First-principles data

TiWCo4 in No. 187, neutral cobalt monovacancy (site 2 of 3), 36-atom simulation cell by DFT-PBEsol => average DOS within approximately ±0.4 eV of the Fermi level 1.474 states/eV per atom, spin polarization around the Fermi energy -3.64 %, cell spin magnetic moment 6.417 μB, largest on-site spin moment 0.672 μB
orthorhombic BeSiN2 in Pna21 by SCAN (remark: doubtful: it includes the strain energy of another functional's geometry) => formation energy per atom -1.47 eV/atom
elemental manganese (Mn) in No. 63 by SCAN+rVV10 => average DOS within approximately ±0.4 eV of the Fermi level 1.213 states/eV per atom
MnCu4In in No. 186, neutral manganese on the indium site, 36-atom host supercell, chemical potentials taken from the elemental phases by DFT-r2SCAN => E_form 0.50 eV
ScInGaN3 in No. 9, substitutional yttrium on the scandium site, 1 out of 6 by PBE0-1/3 => computed largest gap near EF 4.536 eV, computed energy gap between occupied and unoccupied states 4.536 eV
Mo12Ir2PtAl in Pmm2, neutral Ir vacancy (site 1 of 2), 32-atom cell, from the pure elements by MACE-MPA-0 (machine-learned potential) => E_form 3.06 eV
Pd6InSb in No. 187, neutral interstitial nitrogen atom, 24-atom host supercell, chemical potentials taken from the elemental phases by DFT-r2SCAN => E_form 2.70 eV
Ge2Si13As in No. 1, small pair separation by DFT-HSE06 => computed largest gap near EF 0.249 eV, computed energy gap between occupied and unoccupied states 0.249 eV
HgSnS (11-20) in No. 156, 3.9 Å slab by DFT-PBEsol => electron affinity 3.82 eV
WPtAu in No. 129 by PET-OMat-S (machine-learned potential) => formation energy per atom -0.13 eV/atom
Sc3In3Ga2N8 in No. 10, neutral scandium monovacancy (site 2 of 2), 32-atom host supercell, chemical potentials taken from the elemental phases by N12 => E_form 7.37 eV
ZrNi8Zn3 in No. 156 by DFT-r2SCAN => average DOS within approximately ±0.4 eV of the Fermi level 0.953 states/eV per atom
Co2NiGa3 in No. 164 by SevenNet-0 (machine-learned potential) => mean atomic volume 12.1 Å³/atom
Mg2NiAg (110) in No. 123, 6.5 Å slab by mBEEF (remark: doubtful) => average DOS within approximately ±0.2 eV of the Fermi level 0.462 states/eV per atom
MgPb3SnS5 in R3m, (11-20) surface, 6.1 Å film by SCAN => ionization potential 4.62 eV
aluminum orthoniobate (AlNbO4) in No. 15 by SevenNet-0 (machine-learned potential) (remark: without LO-TO splitting) => ω_max(Γ) 723 cm⁻¹
Sr2ZnNSb in No. 11, substitutional cadmium on the zinc site, 1 out of 8 by MACE-MPA-0 (machine-learned potential) => ΔE_sub 0.74 eV
TiRh4In2Ga in No. 123 by DFT-PBEsol => average DOS within approximately ±0.4 eV of the Fermi level 0.515 states/eV per atom
VWCr2 in No. 225, neutral chromium monovacancy, 32-atom simulation cell by OFR2 => average DOS within approximately ±0.4 eV of the Fermi level 0.719 states/eV per atom
CsLi2BiBr6 (11-20) in No. 148, 6.9 Å slab by DFT-HSE06 => electron affinity 3.32 eV
SnAg in No. 194 by AM05 => average DOS within approximately ±0.4 eV of the Fermi level 0.387 states/eV per atom
A15 elemental iron (001), 5.0 Å slab by CHGNet 0.3.0 (machine-learned potential) => E_surf 1.68 J/m²; vs lab value: Fe (phase not stated): mean surface energy = 2.1 J/m² (generally measured just below melting point)
Zr6AuAg in No. 139, neutral gold monovacancy, 32-atom host supercell, chemical potentials taken from the elemental phases by DFT-r2SCAN => E_form 2.48 eV
Ba6Ni5O15 in No. 155 by HSEsol => computed largest gap near EF 2.347 eV, computed energy gap between occupied and unoccupied states 2.347 eV, largest on-site spin moment 1.684 μB